Cr2Te2BrI in Pmm2, #25, spins ferromagnetic / rev-vdW-DF2 / magnetic moment: 1.02 μB per atom
Ti-Au compound TiAu3 in Pm-3m, #221 / r2SCAN meta-GGA / magnetic moment: 0.50 μB per atom
Heusler NbCo2Al in Fm-3m / AM05+SOC / magnetic moment: 0.49 μB per atom; vs measured: saturation moment per atom = 0.338 μB (at 4.2 or 5 K)
Na2ScCrSe4 (sodium scandium chromium selenide) in P2/m, #10, spins parallel / HSE06 hybrid DFT / magnetic moment: 0.38 μB per atom